DFT results

crystal & symmetry & method & energy gap at the r²SCAN level with spin–orbit interaction [eV] \\
\hline
tetragonal potassium tetraiodopalladate & P4/mmm & r2SCAN with spin-orbit coupling & 0.90 \\